Computed values

- planar-constrained hexagonal h-Zn0.67Mg0.33O doped with Ce on 4.17% of cation sites and charge-balanced by 4.17% cation vacancies, cell and ions relaxed to zero stress, single Zn28Mg16Ce2O48 SQS cell: DFT (PBEsol) (remark: not checked against measurements) a-axis lattice parameter 3.467 Å, c-axis lattice parameter 4.414 Å
- perovskite-type CaTiO3 co-doped on the Ca sublattice with 1 Bi and 1 Na per 8 formula units, min-energy config. found, stress = 0, SG Pm, axes a_pc ≤ b_pc ≤ c_pc: DFT (PBEsol) (remark: not checked against measurements) cell length a 3.804 Å, b 3.813 Å, c-axis lattice constant 3.829 Å, formula unit volume V_fu 55.52 Å³
- layered hexagonal (held flat) AlN with In on 8.33% of the cation sites and La on 8.33% of the cation sites, stress-free, one quasi-random Al40In4La4N48 cell: DFT (r2SCAN) (remark: not checked against measurements) a-axis lattice parameter 3.396 Å, c-axis lattice parameter 4.450 Å
- AlN (No. 216): DFT (r2SCAN) a-axis length 4.367 Å; vs lab value: a = 4.38 Å (zincblende, 298 K)
- w-ZnO with Na at 8.33% of the metal sites and charge-balancing vacancies at 4.17% of the O sites, cell and ions relaxed to zero stress, single Zn44Na4O46 SQS cell: r2SCAN+rVV10 (remark: not checked against measurements) a-axis lattice parameter 3.256 Å, c-axis lattice parameter 5.237 Å
- (Li, Si) co-doped layered hexagonal AlN with 12.5% Li and 25% Si on the cation sites, layers held flat, cell and ions relaxed to zero stress, single Al30Si12Li6N48 SQS cell: r2SCAN+rVV10 (remark: not checked against measurements) a-axis lattice parameter 3.286 Å, c-axis lattice parameter 4.053 Å
- (Be, Sn) co-doped layered hexagonal AlN with 12.5% Be and 12.5% Sn on the cation sites, layers held flat, cell and ions relaxed to zero stress, single Al36Be6Sn6N48 SQS cell: r2SCAN+rVV10 (remark: not checked against measurements) a-axis lattice parameter 3.282 Å, c-axis lattice parameter 4.346 Å
- Hf0.5Zr0.5O2 in the polar orthorhombic Pca2_1 structure with Se substituted on 1.56% of the anion sites, cell and ions relaxed to zero stress, single Hf16Zr16O63Se SQS cell: DFT (r2SCAN) (remark: not checked against measurements) a-axis lattice parameter 5.278 Å, lattice parameter b 5.083 Å, c-axis lattice parameter 5.104 Å
- WC (No. 187), WC-type structure, under a constant hydrostatic tension of 2 GPa: DFT (PBEsol) a-axis length 2.905 Å, c-axis lattice parameter 2.832 Å; vs lab value: WC (P-6m2) at ambient pressure: a = 2.906, c = 2.836 Å (298 K, grains in Co-bonded hard alloy, nitrided, X-ray diffraction)
- rutile TiO2 with 4 Zn for Ti and 8 Ta for Ti in 12 formula units, lowest arrangement found, stress-free, space group P42/mnm, the ideal rutile cell's axes a ≤ b: r2SCAN+rVV10 (remark: not checked against measurements) cell length a 4.726 Å, b 4.726 Å, c-axis lattice constant 3.061 Å, formula unit volume V_fu 34.19 Å³
- Mg-doped rocksalt ZnS with 41.7% of the cation sites substituted, cell and ions relaxed to zero stress, single Zn28Mg20S48 SQS cell: DFT-LDA (remark: not checked against measurements) a-axis lattice parameter 5.038 Å
- Zn-doped CaTiO3 perovskite (1 Zn replacing Ca per 8 f.u.), zero-stress equilibrium, Pm structure, pseudocubic a ≤ b ≤ c: r2SCAN+rVV10 (remark: not checked against measurements) cell length a 3.786 Å, b 3.796 Å, c-axis lattice constant 3.840 Å, formula unit volume V_fu 55.17 Å³
- perovskite-type SrTiO3 in which calcium replaces 6 of the strontium atoms and zirconium replaces 6 of the titanium atoms in 8 formula units, stress-free P1 structure, one SQS configuration, axes of the pseudocubic cell with a ≤ b ≤ c: DFT (PBEsol) (remark: not checked against measurements) cell length a 3.963 Å, b 3.968 Å, c-axis lattice constant 3.998 Å, formula unit volume V_fu 62.84 Å³
- In/Sb co-substituted anatase TiO2 with 1 In and 1 Sb on the Ti sublattice per 16 f.u., lowest in energy of the arrangements tried, cell shape and volume relaxed, space group P1, parent anatase cell axes with a ≤ b: r2SCAN+rVV10 (remark: not checked against measurements) cell length a 3.792 Å, b 3.803 Å, c-axis lattice constant 9.680 Å, formula unit volume V_fu 34.91 Å³, maximum angular distortion of the unit cell from 90° 0.1 deg
- anatase TiO2 with 1 B for Ti and 1 F for O in 16 formula units, lowest arrangement found, stress-free, space group P1, the ideal anatase cell's axes a ≤ b: r2SCAN+rVV10 (remark: not checked against measurements) cell length a 3.780 Å, b 3.787 Å, c-axis lattice constant 9.450 Å, formula unit volume V_fu 33.81 Å³, maximum angular distortion of the unit cell from 90° 0.9 deg
- rock-salt AlN co-doped with 12.5 at.% Li and 25 at.% Hf (cation basis), cell and ions relaxed to zero stress, single Al30Hf12Li6N48 SQS cell: DFT (r2SCAN) (remark: not checked against measurements) a-axis lattice parameter 4.241 Å